r2SCAN+rVV10 run on Mg₄Se₃S [Pmn2₁, no. 31], (110) slab, top layer MgS, then MgSe, from the bulk band edges finished: electron affinity = 2.99 eV
r2SCAN+rVV10 run on tellurium tetrafluoride (TeF₄) [P2₁2₁2₁, no. 19], (100) slab, top layer F, then F (out of TeF), F, Te (out of TeF), F and F finished: calculated gap at face = 4.96 eV
r2SCAN+rVV10 with HSE06 band edges run on HgCd₂Se₂S [Cmc2₁, no. 36], S-site N (N_{S}), in the growth limit that most favours this defect finished: formation energy with Fermi level in mid gap = 3.78 eV
r2SCAN run on germania (GeO₂) [P4₂/mnm, no. 136], Pd diffusing interstitially, rutile, q = 0 finished: migration barrier (along [0 0 1]) = 0.18 eV, upper bound on the migration barrier (in all three dimensions) = 1.72 eV
r2SCAN+rVV10 with HSE06 band edges run on Ga2Te5 [I4/m], Br on Te's site, site 8h at 0.19 0.33 0 (remark: further charges may be stable) finished: unpaired electrons (charge +1) = 0.00, unpaired electrons (charge 0) = 1
r2SCAN with HSE06 band edges run on hexagonal lanthana [P-3m1, no. 164], O vacancy (V_{O}), 2d site at (1/3, 2/3, 0.65), at the chemical potential limit minimizing the defect formation energy (remark: further charges may be stable) finished: formation energy with Fermi level in mid gap = -2.14 eV
HSE06 run on TmAgSe₂ [P2₁2₁2₁, no. 19], Se vacancy (V_{Se}), position 4a, x/a = 0.23, y/b = 0.58, z/c = 0.73 (remark: further charges may be stable; 4f levels left out) finished: transition level above valence band (+2/0) = 0.75 eV, transition level below conduction band (+2/0) = 1.30 eV
HSE06 run on Lu₂WO₆ [P2₁2₁2₁, no. 19], Lu-site Zr (Zr_{Lu}), position 4a, x/a = 0.01, y/b = 0.1, z/c = 0.47 (remark: further charges may be stable) finished: transition level above valence band (+1/0) = 4.07 eV, transition level below conduction band (+1/0) = 0.90 eV
HSE06 run on SrMgB₂O₅ [P2₁/c, no. 14], O-site F (F_{O}), Wyck. 4e, frac. coords [0.13, 0.18, 0.88] finished: transition level above valence band (+1/-1) = 4.73 eV, transition level below conduction band (+1/-1) = 1.90 eV
r2SCAN+rVV10 run on MgBi₂ [P4/nmm, no. 129] finished: formation energy = -0.03 eV per atom
r2SCAN+rVV10 run on USb₂O₆ [C2/m, no. 12], (11-1) slab, top layer 2 O, then O finished: tensile surface stress averaged over directions = 0.7 N/m
HSE06 run on SrBe₂N₂ [I4/mcm, no. 140], N self-interstitial (Nᵢ) finished: transition level above valence band (+1/0) = 0.68 eV, transition level below conduction band (+1/0) = 2.39 eV, transition level above valence band (0/-1) = 1.46 eV, transition level below conduction band (0/-1) = 1.61 eV